Task: estimate the DFT (r2SCAN) result for Zn₄S₃Te in No. 160 (-1.5% uniaxial deformation along [0001]).
Answer: theoretical bandgap energy 0.81 eV

Q: What does MACE-MPA-0 (machine-learned potential) give for LiAgGa2Te4 in I-4?
A: The E_f is -0.48 eV per atom.